DFT results

| Formula | Space group | Case | Functional | Result |
|---|---|---|---|---|
| monoclinic ordered Sr$_{0.5}$Ca$_{1.5}$Si$_{0.75}$Ge$_{0.25}$ | Pm, No. 6 | - | PET-OMat-S+D3(BJ) (machine-learned potential) | formation energy from the elements -0.53 eV/atom |
| HfZr2Ru3Ge2Si | Amm2 | - | MVS | density of electronic states g(E) within roughly 0.4 eV on either side of the Fermi level 0.431 states/eV per atom |
| La5Y3S8 | R-3m | neutral La vacancy (site 1 of 3), 32-atom cell | DFT-r2SCAN | avg. 1NN radial relaxation around the defect (+ outward, − inward) -0.028 Å; max. displacement of host atoms 0.028 Å |
| Li4Mn2Br7Cl | Imm2 | middle pair | mBEEF | total magnetization of the cell 20 μ_B; maximum local spin moment 4.565 μ_B |